At the DFT-r2SCAN level, CuPtPdTi (I-4m2) shows a Pd quadrupolar coupling magnitude of 70.4 MHz, a highest zero-field quadrupole resonance frequency of the Pd nuclei of 21.1 MHz, a Vzz at the Cu nucleus of -3.61 ×10²¹ V/m², a (Vxx − Vyy)/Vzz at the Cu site of 0.00, a Cu quadrupolar coupling magnitude of 19.2 MHz and a highest zero-field quadrupole resonance frequency of the Cu nuclei of 9.60 MHz.